First-principles data

reaction CH3OH* → CH3* + OH* on Ru(0001) precovered with 2.9 tmm per nm², 1.02 nm² cell, tmm: trimethylenemethane
functional: optB88-vdW//rev-vdW-DF2
remark: the same calculation in rev-vdW-DF2 missed its lab check on clean surfaces' barriers; a lower path, on which other bonds change too, may exist; only an estimate, as no saddle converged; it binds differently on the clean surface
change in apparent activation energy relative to the clean surface, both measured from the gas phase: 0.66 eV

reaction Rh(EtCp)(cod)* → Rh(cod)* + (EtCp)* on Rh(211) precovered with 11.2 H per nm², 1.78 nm² cell, cod: 1,5-cyclooctadiene
functional: r2SCAN+rVV10//rev-vdW-DF2
remark: the same calculation in rev-vdW-DF2 missed its lab check on clean surfaces' barriers; the clean surface was searched harder than the layer; the slab's lower magnetic state isn't used; it binds differently on the clean surface
change in apparent activation energy relative to the clean surface, both measured from the gas phase: 0.57 eV

surface reaction N2H4(ads) → 2 NH2(ads) on Ir(211) with 1.6 EtCp per nm² coadsorbed, slab cell with a surface area of 1.82 nm²
functional: r2SCAN+rVV10//rev-vdW-DF2
remark: the same calculation in rev-vdW-DF2 missed its lab check on clean surfaces' barriers; the clean surface's cell may differ in width
change in apparent activation energy relative to the clean surface, both measured from the gas phase: 0.44 eV

N2H4(ad) → 2 NH2(ad) on Mo(110) (N(CH3)2 precoverage: 4.5 nm⁻²), slab cell with a surface area of 1.12 nm²
functional: r2SCAN+rVV10//rev-vdW-DF2
remark: the same calculation in rev-vdW-DF2 missed its lab check on clean surfaces' barriers; the barrier may be too high, as the path starts above the reactants' lowest state; the layer rearranges into a higher form than its reference, and a lower one may exist
change in apparent activation energy relative to the clean surface, both measured from the gas phase: 1.62 eV